DFT results

formula	system	functional	remark	transition level above valence band of Si0.25Ge0.75 (+1/0) [eV]
interstitial H near the interface of SiO2 on relaxed Si0.25Ge0.75(001)	2.8 Å into the amorphous SiO2 from interface 2, bonded to 1 Ge at charge +1, bonded to 1 H at charge -1	HISS	one site in one model; the defect moves or rebonds away from this site; its depth differs with its charge; the same calculation in HSE06 missed its lab check	0.42